Formula; Symmetry; System; experiment; Method; Result
Yb2AsI; R-3m; -; -; r2SCAN; bulk modulus B0 35 GPa
GeSbAsTe; No. 160; -; -; vdW-DF3-opt2; atomic volume 27.0 Å³ per atom
Fe3Ni; Pm-3m; -; -; r2SCAN; "largest atomic magnetic moment 3.04 Bohr magnetons; magnetic polarization J 2.35 T; magnitude of the spin polarisation P at the Fermi energy 64 %; lowest energy among non-FM spin configurations, referenced to FM 86.9 meV per magnetic atom"
Ti4Nb3Sn; P4/mmm; -; -; PBE; bulk modulus B0 131 GPa
KNa2Sb; No. 225; -; band gap = 1.0 eV (cubic, AlCu2Mn type, p-type); HSEsol; "computed minimum direct energy gap 1.45 eV; mass density 3.06 g/cm^3; E_hull (compound itself excluded from the hull) -7 meV/atom"
Y2BiGaO6; No. 36; -; -; r2SCAN; atomic volume 13.9 Å³ per atom
CuS; No. 59; -; "CuS (P63/mmc): cohesive energy = 668 kJ/mol (heats of formation); CuS (covellite, P63/mmc): density = 4.6 g/cm³"; PBE; "mass density 4.26 g/cm^3; E_hull (compound itself excluded from the hull) 251 meV/atom; E_coh 3.24 eV per atom; N(EF) 0.69 per eV per atom"
Mn4Pt4B; No. 123; -; -; r2SCAN; enthalpy of formation -0.47 eV per atom
LiSrLaFeO6; No. 216; -; -; r2SCAN+U; total magnetic moment per atom 0.40 μB/atom
CsKPa2Se6; No. 187; -; -; r2SCAN+rVV10; computed band gap 0.83 eV
RbNaGa2H4; No. 11; -; -; HSE06; computed band gap 1.71 eV
Li2PdO2; Immm; -; density = 4.85 g/cm³ (Li2CuO2 type, single crystal, X-ray density, single-crystal X-ray diffraction); r2SCAN; "mass density 4.91 g/cm^3; E_hull (compound itself excluded from the hull) -37 meV/atom; E_coh 4.08 eV per atom"
Ca2SiB2O7; No. 4; -; -; r2SCAN; enthalpy of formation -3.04 eV per atom
BaSrBi; No. 139; -; -; r2SCAN; total magnetic moment per atom 0.00 μB/atom
ThNTe; No. 129; -; -; r2SCAN+rVV10; "mass density 9.26 g/cm^3; E_hull (compound itself excluded from the hull) 165 meV/atom; E_coh 6.18 eV per atom; N(EF) 0.49 per eV per atom"
NaCrPO4; No. 82; -; -; r2SCAN+U+rVV10; "mass density 3.03 g/cm^3; E_hull (compound itself excluded from the hull) 144 meV/atom"
LaBe2H7; No. 92; -; -; HSE06; computed minimum direct energy gap 3.18 eV
In(OH)2F·H2O; No. 7; -; -; r2SCAN+rVV10; enthalpy of formation -1.52 eV per atom
BaSi(PO4)2; C2/m; -; -; HSE06; computed band gap 7.38 eV
Cs3Mo2Br9; No. 164; -; -; r2SCAN+rVV10; computed minimum direct energy gap 1.98 eV
MnV2O5; No. 15; transition: Curie; -; r2SCAN disordered spins, mean field; mean-field TC from the disordered local moment (DLM) state 344 K
B33 HfNi; No. 63; spin-unpolarized; -; r2SCAN; "mass density 12.32 g/cm^3; E_coh 6.01 eV per atom; N(EF) 0.561 per eV per atom"
BaCaCuHgO4; No. 99; -; -; r2SCAN; total magnetic moment per atom 0.00 μB/atom
KLuHf2O6; No. 26; -; -; PBE; total magnetic moment per atom 0.00 μB/atom